Simulation summary

GGA-PBEsol predicts that the Au6NiPd(100) surface (I4/mmm) (6.0 Å thick) has a density of states within about 0.2 eV of the Fermi energy of 0.782 states/eV per atom, a spin polarization P close to the Fermi level of -55.88 % and a max. atomic spin moment m_s of 0.578 μ_B. optPBE-vdW gives Ru substituting for Ir in FeIr4Co3 (C2/m) (1 in 16) (remark: doubtful: it includes the strain energy of another functional's geometry) an energy of substitution of 0.3 eV. HSE gives the Cu5Pt6Sb(001) surface (Immm) (5.9 Å thick) (remark: doubtful: it includes the strain energy of another functional's geometry) a specific surface energy of 1.9 J/m^2. WC gives the AlTa2(101) surface (I4/mcm) (13.9 Å thick) an E_vac − E_F of 3.9 eV. HISS predicts that the SnSrS2(100) surface (Pmn2_1) (6.2 Å thick) has a calculated VBM–CBM gap of 0.0 eV. r²SCAN gives the point defect v_C⁰ in MoNb2CN2 (P3m1) (supercell of 24 atoms) a density of states within about 0.4 eV of the Fermi energy of 0.358 states/eV per atom. HSE predicts that the point defect Mn_Mo (site 3 of 3) in Rh5Mo3 (Amm2) (1/12 substitution) has an energy of substitution of 0.1 eV. r²SCAN gives Zr5HfSc2N8 (I4/mmm) a density of states within about 0.4 eV of the Fermi energy of 0.293 states/eV per atom and a formation energy referenced to the Pm-3m phases of ScZr3N4 and ScHf3N4 of -2.613 meV/atom. HSE gives WUB4 (Cmmm) (remark: doubtful) a net spin moment of 0.3 μ_B/atom. HSE predicts that the point defect Cr_i⁰ in Ta2Cr2C3 (P-1) (supercell of 35 atoms) has a density of states within about 0.4 eV of the Fermi energy of 0.351 states/eV per atom. MS1 gives the InAgSTe(010) surface (Cc) (8.6 Å thick) an IP of 5.6 eV. r²SCAN gives La8Bi2AsP3Te2 (C2/m) a mean As–neighbor distance (6 nearest neighbors) of 3.084 Å and a mean P–neighbor distance (6 nearest neighbors) of 3.046 Å. optB88-vdW gives GaInTeS (Ima2) (remark: doubtful: the cell and its end members may not have kept one structure) a formation energy referenced to the I4/mcm phases of InGaTe2 and InGaS2 of 27.88 meV/atom. rev-vdW-DF2 gives a 2D sheet of PbClI (P3m1) (N = 4 layers) (remark: doubtful) an IP of 6.2 eV. r²SCAN gives S substituting for O (site 1 of 2) in hexagonal BaTiO3 (P63/mmc) (1 in 18) an energy of substitution of 3.6 eV. GGA-PBEsol predicts that the point defect v_Be⁰ (10-fold site) in MoBe12 (I4/mmm) (supercell of 52 atoms) has a density of states within about 0.4 eV of the Fermi energy of 0.183 states/eV per atom.